We ran ωB97M-V//ωB97X-D3(BJ) on the formation of the Zn(SH)⁺/H⁻ ion pair in electron collisions with free ZnH(SH) molecules (remark: not checked against measurements) and found that its thermodynamic energy threshold E_thr at 0 K is 10.72 eV.
When CHCC(O)CHCCC adsorbed on the Ir (211) facet is calculated with rev-vdW-DF2, the Bader charge on the adsorbate (net) is -0.95 e, the Δφ on adsorption at 1.09 nm² per adsorbate is 0.20 eV and the maximum harmonic vibrational wavenumber of the adsorbate is 3109 1/cm.